Within GGA-PBEsol, the (100) surface of Ga2SeS (Pmn21) (3.7 Å film) is found to have an electron affinity of 4.66 eV.
Within GGA-PBEsol, the neutral Cl_i defect in tetragonal ordered CsCl0.5Br0.5 (No. 123) (biaxially strained by +1.2% in the (001) plane, cell of 32 atoms) is found to have a largest shift of a host atom of 0.708 Å.
The (10-10) surface of alpha-quartz SiO2 (P3121) (11.6 Å film) was studied in GGA-PBE, where its electron affinity equals 5.04 eV. As measured, SiO2 (amorphous) has an electron affinity of 0.9 eV (298 K).
The neutral Cu_Br defect (4-fold site) in orthorhombic CsCu2Br3 (No. 63) (24-atom simulation cell, with respect to the elemental phases) was studied in r2SCAN+rVV10 (remark: doubtful: it includes the strain energy of another functional's geometry), where its formation energy equals 3.33 eV.
The (110) facet of tetragonal Y2Sc2InN5 (No. 139) (thickness t = 4.7 Å) was studied in GGA-PBE, where its mean distance to the nearest neighbour equals 2.213 Å, its distance between the film's outermost nuclei equals 2.440 Å and its shortest distance between two atoms equals 2.089 Å.
Within GGA-PBEsol, Al substituting for Sn in ilmenite-type MgSnO3 (R-3) (12.5% Al) is found to have a net spin moment of the cell of 1 μB and a largest spin moment on one atom of 0.126 μB.
Within PBE+D3(BJ), a freestanding sheet of monoclinic GaB3N3As (No. 8) (thickness 1 layer) is found to have a hole mass (harmonic mean over directions) of 0.256 m_e.
Within PET-MAD-S 1.6 (machine-learned potential), a freestanding sheet of orthorhombic GeSe (thickness 1 layer) (remark: doubtful: it includes the strain energy of another functional's geometry) is found to have a formation energy of -0.11 eV per atom.